{"compound": "hydroxylated monoclinic HfO2(001) surface (7.6 bridging OH/nm²)", "system": "surface Hf atom (bonded to 6 O, and to N of the adsorbate; 1.0 Å below the adsorbate-free surface's top heavy atom; one of 2 alike) beside intact adsorbed Hf(NMe2)4, coverage 0.95 per nm²", "method": "PBEsol ΔSCF on r²SCAN+rVV10 geometries", "remark": "its lab check passed, but had no case like this; its calibration, in a metal, may not carry over; at best metastable, as a reacted form is lower; less sure for a transition metal in a compound", "core-level Hf 4f7/2 binding energy (from the vacuum level of the adsorbate-free surface, calibrated to one measured line) [eV]": 20.85}